Computed values

beta-ZrF4 (100), reaction Zr* + 4 F* + 3 CF3COOH(g) → Zr vacancy + ZrF(CF3COO)3(g) + 3 HF(g) at a top Zr atom (originally bonded to 6 F), simulation cell with a 1.54 nm² cross-section parallel to the surface by ωB97M-V//r2SCAN+rVV10 (remark: r2SCAN+rVV10 missed its lab check on which materials etch) => overall reaction energy per atom removed 4.01 eV
β-ZrF4(-111), reaction Zr* + 4 F* + 2 Sn(acac)2(g) → Zr vacancy + ZrF2(acac)2(g) + 2 SnF(acac)(g) at a top Zr atom (originally bonded to 6 F), 1.80 nm² cell by ωB97M-V//r2SCAN+rVV10 (remark: r2SCAN+rVV10 missed its lab check on which materials etch) => overall reaction energy per atom removed 1.85 eV
a-HfO2 surface, F surface density 6.7 nm⁻², reaction Hf* + 4 F* + SiI4(g) → Hf vacancy + HfF3I(g) + SiFI3(g) at a top Hf atom (originally bonded to 5 F and 1 O), simulation cell with a 1.19 nm² cross-section parallel to the surface by rev-vdW-DF2//r2SCAN+rVV10 (remark: r2SCAN+rVV10 missed its lab check on which materials etch; one patch of a glass that a learned potential made; the surface is metastable, as it has a lower form) => overall reaction energy per atom removed 3.27 eV
ZnF2(110) facet, reaction Zn* + 2 F* + 2 SiH4(g) → Zn vacancy + ZnH2(g) + 2 SiH3F(g) at a top Zn atom (originally bonded to 5 F), simulation cell with a 1.65 nm² cross-section parallel to the surface by rev-vdW-DF2//r2SCAN+rVV10 (remark: r2SCAN+rVV10 missed its lab check on which materials etch) => overall reaction energy per atom removed 1.88 eV